Calculated properties

Compound; Symmetry; Functional; Result
Sb2Se3S; Cm; HSE06+D3; "average distance from Se to the nearest atom 2.427 Å; average distance from S to the nearest atom 2.441 Å"
Ba4In2Te5Se3; P1; r²SCAN; average distance from Se to the nearest atom 2.607 Å
Ba2SiSe2S3; Cm; PBEsol; "average distance from Se to the nearest atom 2.378 Å; average distance from S to the nearest atom 2.106 Å"
BaAg2GeSe2S2; Fmm2; r²SCAN; average distance from Se to the nearest atom 2.360 Å
Li2TlAsSe2S2; Fmm2; PBEsol; average distance from Se to the nearest atom 2.345 Å
Sn2SiSe3S; Cm; HSE06; average distance from Se to the nearest atom 2.272 Å
Ba4V2Se5S3; P1; r²SCAN; average distance from Se to the nearest atom 2.342 Å
Ga2Te3Se2; C2/m; r²SCAN+D3(BJ); "average distance from Se to the nearest atom 2.366 Å; average distance from Te to the nearest atom 2.721 Å"
Tl2CSe3; C2/c; r²SCAN; average distance from Se to the nearest atom 1.863 Å
Au4C6Se3S3; P1; PBEsol; average distance from Se to the nearest atom 1.921 Å
Ba2CaB2Se2S4; P-1; HSE06; average distance from Se to the nearest atom 1.967 Å